{"compound": "Na3Nd2HoSe6", "space_group": "C2/m", "method": "r2SCAN+rVV10", "splitting of the top two valence bands [eV]": 0.00}
{"compound": "SrCa4Rh", "space_group": "Immm", "method": "r2SCAN", "first-neighbor distance r(Ca–Rh) [Å]": 2.82, "first-neighbor distance r(Sr–Ca) [Å]": 4.00}
{"compound": "La2RhPd3In2", "space_group": "P3m1", "method": "r2SCAN", "elastic modulus c11 [GPa]": 140, "elastic modulus c12 [GPa]": 83.3, "elastic modulus c13 [GPa]": 60.1, "elastic modulus c33 [GPa]": 113, "elastic modulus c44 [GPa]": 28.6, "elastic modulus c14 [GPa]": 3.1}
{"compound": "CaLa2Ni4Al2", "space_group": "C2/m", "method": "r2SCAN", "ratio of absorption cross-section to particle volume for a small sphere suspended in water at wavelengths of 400 to 700 nm [μm²/μm³]": 18, "ratio of absorption cross-section to particle volume for a small sphere suspended in water at wavelengths of 700 to 1350 nm [μm²/μm³]": 5.6}
{"compound": "Sr2CrBr6", "space_group": "P21/c", "method": "r2SCAN+U+rVV10", "convex hull distance ΔE_hull [meV atom⁻¹]": 0.0, "calculated density [g cm⁻³]": 4.45}
{"compound": "BaNiAu11", "space_group": "C2/m", "method": "r2SCAN", "electron occupation of the 5p subshell per barium atom": 6.0, "Ba 5p-band center vs. E_F (occupied states) [eV]": -13.34, "electron occupation of the 3d subshell per nickel atom": 8.9, "Ni 3d-band center vs. E_F (occupied states) [eV]": -1.22, "electron occupation of the 5d subshell per gold atom": 9.8, "Au 5d-band center vs. E_F (occupied states) [eV]": -4.23}
{"compound": "Mg6RhAg2", "space_group": "P-3m1", "method": "r2SCAN", "ε′(633 nm)": -15, "imaginary part of the dielectric constant at a wavelength of 633 nm": 22}
{"compound": "Pd6Pt3Cu", "space_group": "P21/m", "method": "r2SCAN", "atomic volume [Å^3/atom]": 14.7}
{"compound": "Y2Ni3PdAs4", "space_group": "P-4m2", "method": "r2SCAN", "zz component of the Y electric-field-gradient tensor in its principal axis system [×10²¹ V/m²]": -0.74, "Y-site field-gradient asymmetry parameter": 0.17}
{"compound": "Zr2Co2Pt", "space_group": "P4/mbm", "method": "r2SCAN", "calculated E_g (with SOC) [eV]": 0.00}
{"compound": "ZrMo2O8", "space_group": "C2/m", "method": "r2SCAN + SOC", "band gap E_g including spin-orbit coupling (r2SCAN) [eV]": 3.32}
{"compound": "Ni5InSe", "space_group": "P4/mmm", "method": "r2SCAN", "avg. Bader vol. (Ni) [Å³]": 12.0, "avg. Bader vol. (In) [Å³]": 14.3, "avg. Bader vol. (Se) [Å³]": 16.2}